We ran DFT-PBEsol on CaCoNiGa₂ (space group P4₂/mmc) (remark: without LO-TO splitting) and found that its highest Γ-point phonon frequency is 277 cm-1.
When ordered SnAs₀.₅P₀.₅ (space group Amm2) is calculated with DFT-PBEsol, the theoretical band-gap energy is 0.00 eV.